Crystal  Space group  Case  Method  Result
Y-Zn-Ru compound YZn3Ru2  #65  keeping the YZn3Co2 lattice  HSE06 hybrid DFT  computed energy band gap 0.00 eV
CaCu2SiSe4  #121  -  DFT (PBEsol)  E_form -0.67 eV/atom